First-principles data

r2SCAN+rVV10 predicts that LiFeSe2 (Pna21) has a volume of 22.8 Å³ per atom.
DFT (r2SCAN) gives BaHfWO6 (P-1) a volume of 14.6 Å³ per atom.
DFT (r2SCAN) gives orthorhombic ZrCo3Ge3 (Cmcm) a volume of 13.9 Å³ per atom.
DFT (r2SCAN) predicts that monoclinic YTiNb (P2_1/m) has a volume of 22.7 Å³ per atom.